Simulation summary

CuPt-ordered Ga2AsSb (R3m) / r2SCAN (remark: doubtful) / DOS near EF (about ±0.2 eV): 0.013 states/eV per atom
CdO2Zn (P3m1), substitutional silver impurity at the cadmium site (AgCd) (site 2 of 2), on 1 of 8 sublattice sites / PET-OMat-S (machine-learned potential) / substitutional energy: 2.66 eV
rhombohedral In2S4Zn, 2D slab, 2 ML / PBE+D3(BJ) (remark: doubtful) / work function φ: 3.85 eV
CdSb2Sn (R3m), substitutional phosphorus impurity at the antimony site (PSb) (next to 1 Cd and 3 Sn), on 1 of 14 sublattice sites / PBEsol / unit-cell parameter a: 4.593 Å / unit-cell edge length c: 22.09 Å / average distance from the dopant site to its 4 nearest neighbors: 2.645 Å / relative change in volume per atom: -2.025 %
rock-salt BaO (Fm-3m), (110) slab, slab thickness = 5.9 Å / PBEsol / E_vac − E_CBM: 1.59 eV; vs observed: BaO (Fm-3m): electron affinity = 0.57 eV
Al2As3Ga3P2 (R3m), (11-20) slab, slab thickness = 4.0 Å / PBE+D3 / calculated bandgap energy: 1.86 eV
Co2Fe3Pt (P2/m), substitutional nickel impurity at the cobalt site (NiCo) (14-fold site), doped with 25% nickel / r2SCAN / DOS near EF (about ±0.4 eV): 0.598 states/eV per atom / spin polarization P close to the Fermi level: -57.09 % / total magnetization of the cell: 24.46 μ_B / maximum local spin moment: 3.082 μ_B
NbC (Immm) / PBEsol / DOS near EF (about ±0.4 eV): 0.360 states/eV per atom / polarization-averaged intraband plasma energy: 7.550 eV / bulk resistivity × MFP, directional mean: 7.145 10⁻¹⁶ Ω m²
N5Ti4Zr (C2/m), (100) slab, slab thickness = 8.8 Å / BLYP (remark: doubtful: it includes the strain energy of another functional's geometry) / surface energy γ: 2.26 J/m²
AsFeNa (P4/nmm), (100) slab, slab thickness = 7.7 Å / LDA (remark: doubtful) / surface energy γ: 1.34 J/m²
LiSbSe2, 2D slab / PBEsol / calculated gap between the highest occupied and lowest unoccupied levels: 0.184 eV
2H-VS2 (P63/mmc) / PBE+D3(BJ) / volume per atom: 16.5 Å³ per atom
rock-salt NSc (Fm-3m), (001) slab, slab thickness = 11.2 Å / revPBE / work function φ: 3.37 eV
CdHgSe2 (P3m1), (11-20) slab, slab thickness = 6.5 Å / PET-OMAD-S (machine-learned potential) / surface energy γ: 0.24 J/m²
In2Pt (Fm-3m), (110) slab, slab thickness = 11.3 Å / PET-OMAD-S (machine-learned potential) / surface energy γ: 0.97 J/m²
Ge5Si3 (P-42m), neutral vacant germanium site (VGe) (next to 1 Ge and 3 Si), (001) biaxial strain ε = -1%, 32-atom cell, Si-rich limit / MACE-MPA-0 (machine-learned potential) / E_form: 2.42 eV